DFT results

| compound | space group | system | method | remark | result |
|---|---|---|---|---|---|
| ordered In0.5Ga0.25Al0.25As0.75P0.25 | Cm | - | DFT-PBEsol | - | volume 24.6 Å³ per atom |
| InGa5P3Sb3 | P3m1 | - | DFT-PBEsol | - | volume 25.1 Å³ per atom |
| SrMgS2O8 | R-3 | +3% biaxial strain in the (0001) plane, other dimensions held | DFT-HSE06 | - | theoretical band gap 7.64 eV |
| AlB4As5 | R3m | - | TM | - | volume 15.1 Å³ per atom |
| Mn2InGe | P4/mmm | - | DFT-r2SCAN | doubtful: it relaxed to a cell whose proportions differ from the given one's by over 8% | longitudinal speed of sound in a polycrystal 2.945 km/s; transverse speed of sound in a polycrystal 1.233 km/s; elastic Debye temperature 161.2 K |
| Ba3Zn2O5 | Immm | - | PBEsol+D3(BJ) | doubtful: it includes the strain energy of another functional's geometry | formation energy -2.18 eV per atom |
| ScInGaAl | Pmmm | - | DFT (LDA) | doubtful | mean Fermi velocity 5.870 10⁵ m/s |
| CsLiZnO2 | I-4m2 | - | DFT-r2SCAN | - | volume 15.3 Å³ per atom |
| Sr2Fe2OS2Br2 | I4/mmm | - | DFT-PBEsol | - | formation energy -1.23 eV per atom |
| LuFClI | R3m | - | rVV10 | - | elastic constant C33 33.92 GPa; elastic constant C44 7.82 GPa; Poisson's ratio (Hill average) 0.306 |
| B4Al2N3P3 | C222 | - | MACE-MPA-0 (machine-learned potential) | doubtful: it relaxed to a cell whose proportions differ from the given one's by over 8% | shear modulus (Hill average) 55.99 GPa; Young's modulus (Hill average) 148.4 GPa; Poisson's ratio (Hill average) 0.325; Vickers hardness (empirical estimate) 8.454 GPa; longitudinal speed of sound in a polycrystal 8.422 km/s; transverse speed of sound in a polycrystal 4.288 km/s |
| TiMoCu | P4/nmm | -1.5% biaxial strain in the (100) plane | PET-MAD-S 1.6 (machine-learned potential) | - | volume 14.3 Å³ per atom |
| LaCoH6 | R-3m | - | DFT-PBEsol | without LO-TO splitting | highest zone-center phonon frequency 1925 cm⁻¹ |
| Ga2SnSi3O11 | P1 | - | rVV10 | - | bulk modulus 46 GPa |
| KAg2PO3S | Cm | - | DFT-r2SCAN | - | density 4.646 g/cm³; mean distance to the nearest neighbour 1.958 Å; lattice constant a 6.820 Å; lattice constant b 7.560 Å; lattice constant c 5.980 Å; β of the conventional cell 122.0 ° |
| TiNbSiGe | Pmm2 | - | HSE03 | doubtful; without LO-TO splitting | highest zone-center phonon frequency 385 cm⁻¹ |
| NbSi3CGe3 | Pmm2 | - | DFT-r2SCAN | without LO-TO splitting | highest zone-center phonon frequency 642 cm⁻¹ |
| Al4N3P | Cm | - | DFT-PBEsol | doubtful: the gap is so narrow that the bands may be inverted | mean electron effective mass 0.26 electron masses |
| MgV2I6 | C2/m | - | PET-OMat-S+D3(BJ) (machine-learned potential) | without LO-TO splitting | highest zone-center phonon frequency 248 cm⁻¹ |
| CdHg5S2Se4 | P1 | -0.5% biaxial strain in the (001) plane | PET-MAD-S 1.6 (machine-learned potential) | - | lowest optical phonon at the zone centre (negative if imaginary) 18.81 cm⁻¹ |
| VW2NbSi8 | P4/mmm | - | DFT-PBEsol | - | volume 13.4 Å³ per atom |
| WRuIr2 | P4/mmm | on the lattice of WRuNi2 | HISS | - | theoretical band gap 0.00 eV |
| HfNi2Si2 | I4/mmm | - | HISS+SOC | - | volume 13.2 Å³ per atom |
| ordered Si0.5Sn0.5 | P-6m2 | at 2 GPa | DFT-r2SCAN | - | lowest optical phonon at the zone centre (negative if imaginary) 47.64 cm⁻¹; mean lattice thermal conductivity at 300 K 63.27 W/(m K); lattice thermal conductivity across the c axis at 300 K 70.20 W/(m K); lattice thermal conductivity along the c axis at 300 K 49.40 W/(m K); mean lattice thermal conductivity at 300 K with a single isotope of each element 74.37 W/(m K) |